O12 P3 Te1 Ti1 [#161]
functional: r²SCAN
K/G: 2.11

Ga2 La5 Te1 [#140]
functional: r²SCAN
K/G: 2.07